optB86b-vdW on r²SCAN geometries predicts that a Si(Pt) center in cubic Al2Pt in Fm-3m (remark: not checked against measurements) has a solution energy of Si relative to bulk Si and bulk Pt of 1.98 eV. r2SCAN predicts that an Li atom inserted into amorphous Ti47N33O20 (inserted into the largest voids, then relaxed, average over sites) (remark: not checked against measurements; a learned potential made the glass) has a solution energy with respect to elemental bulk Li of -0.68 eV. PBEsol on r²SCAN geometries predicts that Ge on C's site in Ta2AlC in P63/mmc (remark: not checked against measurements) has a solution energy of Ge relative to bulk Ge and diamond of 4.87 eV. PBEsol on rescaled r²SCAN geometries gives a He(i) center in tetragonal AlTi in P4/mmm (ground-state site, source gas: He) (remark: not checked against measurements; run without spin, though r2SCAN would give the crystal moments) an E_sol (no ZPE) of 3.29 eV and a ZPE-corrected solution energy (ZPE from r2SCAN) of 3.40 eV. optB86b-vdW on r²SCAN geometries predicts that a Fe(i) center in cubic Ni3Si in Pm-3m (remark: not checked against measurements; it pushes an atom of Ni off its site) has a Fe defect formation energy (reference: elemental bulk Fe) of 3.86 eV. HSE06 on r²SCAN geometries gives an Ta atom inserted into amorphous Si2N2O (q = +2, EF = Eg/2 above the VBM, average of the lowest-energy sites of all cells) (remark: not checked against measurements; a learned potential made the glass; the guest binds to a flaw of the glass in some cells) a dissolution energy with respect to a free Ta atom of -4.78 eV. RPBE on rescaled r²SCAN geometries predicts that an I(i) center in cubic CoSi in P2_13 (preferred site: substitutional I_Si with a Si_Co antisite and an off-lattice Co, nearest neighbours of I: 6 Co, 7 Si, μ_I from I2(g)) (remark: not checked against measurements; the small cell strains the interstitial, raising its energy) has an E_sol (no ZPE) of 11.13 eV and a ZPE-corrected solution energy (ZPE from r2SCAN) of 11.15 eV. optB86b-vdW on r²SCAN geometries predicts that a Sn(Ti) center in cubic CTi in Fm-3m (Δμi ≤ 0 and vacancy E_f ≥ 0 as the only bounds on the rich limits, no limits from other compounds) (remark: not checked against measurements) has a dissolution energy of Sn from bulk Sn (Ti-rich) of 5.55 eV and a dissolution energy of Sn from bulk Sn (C-rich) of 4.69 eV.